Computed values

Sc₂GeSb₂Te₇ (space group No. 164) was studied in rVV10 (remark: without LO-TO splitting), where its highest Γ-point phonon frequency equals 222 cm⁻¹. Within HSE, ordered Mg₀.₂₅Hg₀.₇₅Te (space group No. 160) is found to have a computed band gap of 0.4 eV.